DFT results

Ti2CrAu [P4/mmm]; r²SCAN; absorptive part ε$_{2}$ of the interband dielectric function averaged from 800 to 2500 nm: 29
HoIrSn [P$\bar{6}$2m, no. 189]; r²SCAN; absorptive part ε$_{2}$ of the interband dielectric function averaged from 800 to 2500 nm: 23